DFT results

Task: estimate the DFT-PBEsol result for HfZrSbAs in P$\bar{6}$m2.
Answer: second-order elastic constant C$_{33}$ 188.1 GPa, second-order elastic constant C$_{44}$ 116.6 GPa, Poisson's ratio (Voigt–Reuss–Hill average) 0.277, polycrystalline P-wave velocity 4.740 km/s, polycrystalline shear wave velocity 2.631 km/s and Θ$_D$ (elastic) 314.3 K

Task: estimate the DFT-PBEsol result for CaY8 in I4/mmm.
Answer: second-order elastic constant C$_{33}$ 54.45 GPa, second-order elastic constant C$_{44}$ 31.49 GPa, Poisson's ratio (Voigt–Reuss–Hill average) 0.260, polycrystalline P-wave velocity 3.893 km/s, polycrystalline shear wave velocity 2.219 km/s and Θ$_D$ (elastic) 232.3 K

Q: What does DFT-PBEsol give for YPt$_2$GaSi in P4/nmm?
A: The second-order elastic constant C$_{33}$ is 220.2 GPa, the second-order elastic constant C$_{44}$ is 58.63 GPa, the Poisson's ratio (Voigt–Reuss–Hill average) is 0.398, the polycrystalline P-wave velocity is 4.264 km/s, the polycrystalline shear wave velocity is 1.758 km/s and the Θ$_D$ (elastic) is 228.4 K.

Task: estimate the DFT-HSE06 result for Ti$_2$TaGe$_2$ in P4/mbm.
Answer: second-order elastic constant C$_{33}$ 217.2 GPa, second-order elastic constant C$_{44}$ 114.5 GPa, Poisson's ratio (Voigt–Reuss–Hill average) 0.252, polycrystalline P-wave velocity 5.867 km/s, polycrystalline shear wave velocity 3.378 km/s and Θ$_D$ (elastic) 444.3 K